DFT results

W$_2$MoCrN$_4$ in P$\bar{3}$m1
functional: MACE-MPA-0 (machine-learned potential)
formation energy per atom: -0.3 eV/atom